formula  space group  system  functional  work function [eV]
rhombohedral AlBiS2  R-3m, rhombohedral  (11-20) surface, d_slab = 5.2 Å  PBEsol  4.82